Simulation summary

Compound & Case & Functional & Remark & Solution energy (taking up bixbyite Lu2O3 and giving off monoclinic HfO2) [eV per Lu] & Magnitude of the dopant-induced change in the vacuum potential step across the slab [eV] \\
\hline
unsupported (101) nanosheet comprising 6 cationic layers of t-HfO$_{2}$ (P42/nmc) & indexed on a 3.6 × 3.6 × 5.2 Å cell, bare, doped with 2 Lu for Hf and 1 O vacancy per 45 Å² cell, dopants in the middle layers & r²SCAN+rVV10 & not checked against measurements; includes the doped film's leaving its phase & -0.426 & 0.23 \\